Calculated properties

| crystal | symmetry | functional | E_mix (ref. SnO2 and GeO2, both P42/mnm) [meV per atom] |
|---|---|---|---|
| ordered Sn0.5Ge0.5O2 | #109 | DFT (PBE) | 40.76 |